First-principles data

Ca₃La₆BC₂Ga₃ (C2/m), with the lattice vectors of Ca₃La₆BC₂Sn₃ by optB88-vdW => theoretical VBM–CBM gap 0.00 eV
GaSbO₄ (C2/m) by GGA-PBEsol => heat of formation -1.60 eV per atom
Zn₈SeTe₇ (Fmm2) by HSE => theoretical smallest valence-to-conduction band gap at the same k-point 2.164 eV
Ir₂PbGa₂ intermetallic (P6₃/mmc) by r²SCAN+rVV10 => volume 18.4 Å3/atom
SrPtCuGa₂ intermetallic (P4/nmm), (001)-plane biaxial strain: +1.5%, cell clamped out of plane by r²SCAN (remark: doubtful) => density of electronic states g(E) within roughly 0.2 eV on either side of the Fermi level 0.458 states/eV per atom
Ti4N2O5 (I4cm), on the lattice of Zr4N2O5 by GGA-PBEsol => m_h* (harmonic average over directions) 1.719 m_e
strontium bismuth telluride Sr₃Bi₂Te₆ (R3̄m) by HSEsol => theoretical VBM–CBM gap 0.97 eV
Pb₅STe₄ (R3̄m), (112̄0)-plane biaxial strain: +2.25%, cell clamped out of plane by AK13 => theoretical smallest valence-to-conduction band gap at the same k-point 1.614 eV